Simulation summary

At the r2SCAN+rVV10 level, CsLuCdTe3 (Cmcm) shows a band centre from the valence band top (filled shells, Cd 4d) of -8.62 eV, an electrons per atom (filled shells, Te 5s) of 1.8, a band centre from the valence band top (filled shells, Te 5s) of -10.61 eV, an electrons per atom (filled shells, Te 5p) of 4.9 and a band centre from the valence band top (filled shells, Te 5p) of -1.95 eV.